First-principles data

Na6Ge2S7 (C2/c), carriers: holes; HSE06 without spin-orbit coupling, averaged at 300 K, over all directions; average hole effective mass (HSE06, no SOC) 5.59 m0